We ran LDA on orthorhombic Bi2I3Cl3 [Fdd2] and found that its net magnetic moment μ is 0.0 Bohr magnetons per atom.

When Ca2TiRuO6 [P21/c] is calculated with r²SCAN, the largest atomic magnetic moment is 1.13 μ_B, the magnetic polarization J is 0.21 T and the absolute DOS spin polarization at EF is 100 %.